Computed values

Heusler MnFe2Al (Fm-3m), Mo substituting for Mn, 1 in 8 / SevenNet-l3i5 (machine-learned potential) (remark: not the ground state) / substitution energy: -0.2 eV